DFT results

According to DFT-r2SCAN, Mn$_{4}$FeNi$_{5}$ in C2/m, #12 has a lowest optical phonon at the zone centre (negative if imaginary) of 115.9 cm⁻¹.

According to GAM, the (001) Ti$_{5}$WRu$_{6}$ surface in Immm, #71 (t$_{film}$ = 6.5 Å) (remark: doubtful) has a density of states within about 0.2 eV of the Fermi level of 0.836 states/eV per atom.

According to DFT-HSE06, the (0001) surface of TaIr3 in R-3m (4.5 Å film) has a density of states within about 0.2 eV of the Fermi level of 0.820 states/eV per atom.

At the r²SCAN+rVV10 level, a neutral aluminum vacancy (VAl) (site 2 of 4) in Ga$_{4}$Al$_{4}$Se$_{7}$S in P3m1, #156 (48-atom cell, μ$_{i}$ = μ$_{i}$(pure element)) (remark: doubtful: it includes the strain energy of another functional's geometry) shows a defect formation energy of 2.8 eV.

At the DFT (LDA) level, the (10$\bar{1}$0) BaMg$_{2}$FeH$_{8}$ surface in P$\bar{3}$m1, #164 (t$_{film}$ = 7.8 Å) shows an electron affinity of 2.7 eV.

At the DFT-PBEsol level, a neutral O vacancy in Zr5N5O2 in C2/m (36-atom cell) shows a density of states within about 0.4 eV of the Fermi level of 0.185 states/eV per atom.

According to HISS, a 2D sheet of Sn$_{4}$GeS$_{4}$Se$_{6}$ in Cm, #8 (2 monolayers) has a mean electron mass of 0.36 electron masses.

As measured, Ni (Fm-3m) has an ordered moment of 0.6 μB (fcc, for Ni, 0 K, neutron diffraction). At the OFR2 level, nickel (Ni) in Fm$\bar{3}$m, #225 shows a density of states within about 0.4 eV of the Fermi level of 1.392 states/eV per atom, a spin polarisation near the Fermi level of -69.30 % and a largest spin moment on one atom of 0.634 μB.

According to DFT-HSE06, a neutral tin self-interstitial (Sn$_{i}$) in Zr$_{6}$PdSn$_{2}$ in P31m, #157 (27-atom supercell) has a density of states within about 0.4 eV of the Fermi level of 0.588 states/eV per atom.

According to DFT-r2SCAN, germanium on the vanadium site (Ge$_{V}$) in MgCuVO$_{4}$ in Cmcm, #63 (on 1 of 6 sublattice sites) has a net spin moment of the cell of 0.998 μB and a largest spin moment on one atom of 0.232 μB.

At the DFT (LDA) level, a 2D sheet of silicon monoselenide (SiSe) in Cmc2$_{1}$, #36 (2 monolayers) shows an ionization potential of 4.7 eV.

According to mTASK, K2MnH6 in Fm-3m has a mean electron mass of 1.09 electron masses.

At the DFT-HSE06 level, a (100) thin film of gadolinium orthovanadate (GdVO$_{4}$) (slab thickness of about 7 Å) shows a largest spin moment on one atom of 6.927 μB.

According to DFT-HSE06, a neutral silver vacancy (VAg) in AgSn$_{2}$GeAs$_{4}$ in I$\bar{4}$2m, #121 (32-atom supercell) has a density of states within about 0.4 eV of the Fermi level of 0.278 states/eV per atom.

At the DFT-PBEsol level, Cs$_{4}$CrSe$_{3}$S in Cm, #8 shows an energy of formation of -1.0 eV per atom.

According to r²SCAN+D3(BJ), NiNb$_{2}$S$_{4}$Te$_{2}$ in C2/m, #12 has a density of states within about 0.4 eV of the Fermi level of 0.227 states/eV per atom.

At the r²SCAN+D3(BJ)-ATM+SOC level, the (100) SrAgTaS$_{4}$ surface in P2$_{1}$/m, #11 (t$_{film}$ = 11.8 Å) shows a surface energy of 0.6 J/m².

At the DFT-r2SCAN level, the (101) surface of YRhPO in P4/nmm (10.5 Å film) shows a work function of 4.4 eV.

According to PET-MAD-S 1.6 (machine-learned potential), iodine on the tellurium site (ITe) in MoCu$_{3}$Te$_{4}$ in P$\bar{4}$3m, #215 (on 1 of 16 sublattice sites) has a substitution energy of 0.5 eV.

According to DFT-HSE06, Ga substituting for V (site 4 of 4) in VOF2 in P1 (1 in 12) (remark: doubtful: the cell isn't fully relaxed) has a calculated widest gap near the Fermi level of 2.989 eV, a calculated gap between filled and empty levels of 2.989 eV, a net spin moment of the cell of 10 μB and a largest spin moment on one atom of 1.567 μB.

According to DFT-HSE06, the (11$\bar{2}$0) Y$_{2}$CS surface in P6$_{3}$/mmc, #194 (t$_{film}$ = 3.7 Å) has a calculated band gap of 1.7 eV.

According to DFT-r2SCAN, zinc on the copper site (ZnCu) (next to 8 Cu and 4 Ta) in Ta$_{2}$Cu$_{3}$ in I4/mmm, #139 (on 1 of 15 sublattice sites) has a lattice constant a of 2.776 Å, a lattice constant c of 18.49 Å, a mean distance from the doped site to its 12 nearest neighbours of 2.692 Å and a change in volume per atom of 0.581 %.

According to DFT-PBEsol, a neutral magnesium self-interstitial (Mg$_{i}$) in MgZn$_{3}$SeTe$_{3}$ in Pmm2, #25 (32-atom cell, μ$_{i}$ = μ$_{i}$(pure element)) has a defect formation energy of 1.0 eV.

According to PET-OMat-S (machine-learned potential), MgCo$_{2}$O$_{3}$ in Immm, #71 (remark: not the ground state) has a bulk modulus of 154 GPa.